| Crystal | Case | Method | Remark | Result |
|---|---|---|---|---|
| zinc blende ZnO with uncompensated vacancies on 2.08% of the O sites | stress-free, Zn48O47 cell | r2SCAN | not checked against measurements | a lattice parameter 4.538 angstrom |
| near-interfacial V_O defect with one F atom added, a-Al₂O₃ on a-InGaZnO₄ | 0.2 Å into the amorphous InGaZnO4 from interface 1 | HSE06 | one site in one model; a lower structure may be missing; not checked against measurements | Eb(F) referenced to F interstitial 6.3 Å inside a-InGaZnO₄, bound > 0, EF = EV of a-InGaZnO₄ -1.02 eV; F binding energy relative to interstitial F 6.3 Å into a-InGaZnO₄, positive if bound, EF at midgap of a-InGaZnO₄ 1.61 eV |
| β-Si₃N₄(0001) slab capped with 6.0 NH₂/nm² and 6.0 NH/nm² | etch step (*N)2(*NH)SiH + H2O(g) → (*N)2SiH(OH)···*NH2 (H2O adding across the Si-N back bond (to *NH)), 1.50 nm² cell | transition-state theory on HSE06-D3(BJ)//r2SCAN+rVV10 with a ωB97M-V cluster correction | r2SCAN+rVV10 missed its lab check on barriers | base-10 logarithm of the reaction rate in s⁻¹ per unoccupied site, starting from the gaseous reactant at 1 Torr and 25 °C -19.6; base-10 logarithm of the reaction rate in s⁻¹ per unoccupied site, starting from the gaseous reactant at 1 Torr and 250 °C -10.4; base-10 logarithm of the reaction rate in s⁻¹ per unoccupied site, starting from the gaseous reactant at 1 Torr and 600 °C -5.4; log10 of the rate constant in s⁻¹ for reaction from the adsorbed state at 25 °C -15.5; log10 of the rate constant in s⁻¹ for reaction from the adsorbed state at 250 °C -3.8; log10 of the rate constant in s⁻¹ for reaction from the adsorbed state at 600 °C 2.4 |
| gas-phase reaction GaMe3(NMe3) → GaMe3 + NMe3 | - | a collision-limit estimate on PBE0-D3(BJ) | not checked against measurements | log10 of the upper-bound first-order rate constant (s⁻¹) in the high-pressure limit at 200 °C 9.9; log10 of the upper-bound first-order rate constant (s⁻¹) in the high-pressure limit at 300 °C 11.3; log10 of the upper-bound first-order rate constant (s⁻¹) in the high-pressure limit at 400 °C 12.3 |
| the gas-phase oxidative addition RhCl(PF3) + SiH2Cl2 → RhH(SiHCl2)Cl(PF3) | - | ωB97X-D3(BJ) | - | reaction entropy ΔSr (298 K, 1 bar) -178.8 J/(mol K); ΣZPE(products) − ΣZPE(reactants) 4.6 kJ/mol |
| C₂H₇O₇P₂ monoanion in an aqueous medium | singlet, closed by a hydrogen bond from an acidic OH to another of its oxygens, protonated at alcohol O and phosphoryl O ×3; ligand, in any protonation state: 1-hydroxyethane-1,1-diphosphonate | ωB97M-V/SMD//B3LYP-D4 with 12 explicit outer waters | - | average total charge on the outer waters (IAO analysis) -0.16 e |
| the reaction SiIN(C(CH3)(NCH3))(CH3)* → Me-amd* + SiI* on Si-terminated MnP-type RhSi(011) (axes b < a < c) | Me-amd: N,N'-dimethylacetamidinate | optB88-vdW//rev-vdW-DF2 | not checked against measurements | energy of reaction with all species adsorbed separately 0.39 eV |
| polar orthorhombic (Pca21) ZrO₂ with Ti on 6.25% of the cation sites | (111) film at +2% biaxial strain, one quasi-random Zr30Ti2O64 cell | LDA | not checked against measurements | mean static relative permittivity at constant strain 29.9; low-frequency dielectric constant along the growth direction at constant strain 28.7; average ion-clamped dielectric constant ε∞ 5.60; static dielectric constant for E ∥ a (long axis), clamped cell 24.0; static dielectric constant along b at fixed strain 32.6; static dielectric constant along the polar c axis at fixed strain 33.1 |
| amorphous form of Ga₂O₃ | Ga atom (bonded to 4 O; to 5 O without the defect; 2.25 Å from the defect) at an O vacancy (charge 0; the missing O was bonded to 3 Ga; nearest metals Ga at 1.5 Å, Ga at 1.6 Å, Ga at 2.2 Å, Ga at 3.4 Å and Ga at 3.5 Å) | HSE06 on r2SCAN geometries | such values missed their lab check; a learned potential made the glass; the sign means little, as η is near 1 | ⁷¹Ga NMR quadrupolar coupling parameter C_Q -20.4 MHz |
| N at the asymmetric 31° grain boundary (-5 -3 4)/(-3 2 1) in θ-CuAl2 | lowest arrangement found, 3.63 solute atoms per nm² | PBEsol | not checked against measurements; the solute changed the boundary's structure | mean E_seg per solute atom (vs. most stable site in bulk CuAl₂, negative = bound) -0.27 eV |
| bare W(110) | reaction [C2H3O2]* + Hf(NEtMe)4 → NEtMe* + [C2H3O2]Hf(NEtMe)3* (Hf(NEtMe)4 = tetrakis(ethylmethylamido)hafnium) at a full inhibitor layer of acetic acid (bound by AcOH → C2H3O2* + ½ H2; 7.4 per nm²), 1.48 nm² cell, gas at 10 Pa | transition-state theory on optB88-vdW//r2SCAN+rVV10 | not checked against measurements; a surface atom is drawn up, over an unknown barrier; from a constrained structure, not a true saddle; the final products' energy is unknown; with estimated vibrations | base-10 logarithm of the per-site net rate in s⁻¹ at 150 °C, assuming no competing reactions -91.5; base-10 logarithm of the per-site net rate in s⁻¹ at 250 °C, assuming no competing reactions -75.4; base-10 logarithm of the per-site net rate in s⁻¹ at 350 °C, assuming no competing reactions -64.5 |
| gas-phase reaction Al(CH3CH(CH3)O)(CH3)2 + SiF(OH)(OSiH3)2 → Al(OSiF(OSiH3)2)(CH3)2 + CH3CH(CH3)OH | second reactant: a molecular model of a silanol beside a fluoride; surface modeled: silica | ωB97M-V//ωB97X-D3(BJ) | not checked against measurements; the pair has a much lower bound form, so the molecule may stay on the site instead; the new group bends back onto the metal, which a surface may not allow | ΔrH(298 K) -32.6 kJ/mol; reaction free energy ΔG at 100 °C and 1 bar -17.7 kJ/mol; reaction free energy ΔG at 200 °C and 1 bar -14.7 kJ/mol; reaction free energy ΔG at 300 °C and 1 bar -11.9 kJ/mol; reaction free energy ΔG at 400 °C and 1 bar -9.1 kJ/mol |